the first transition state in the aqueous cleavage of the Si-H bond of Si(SiH3)3-H (a cluster model of silicon) by F⁻, 6 further explicit waters, etchant at 1 mol/L, associative path; at this point: Si-F forms
functional: ωB97M-V/SMD//B3LYP-D4
Si-H WBO (bond to leaving group): 0.91
IAO charge on the central Si atom: 0.27 e
leaving H atom charge (IAO): -0.14 e
Wiberg bond order of the Si–F bond being formed: 0.20